Calculated properties

[r2SCAN+U+rVV10] V2MoI6 [P-31m]: largest atomic magnetic moment = 2.68 Bohr magnetons, magnetisation μ0M = 0.00 T, lowest energy among non-FM spin configurations, referenced to FM = -5.5 meV per magnetic atom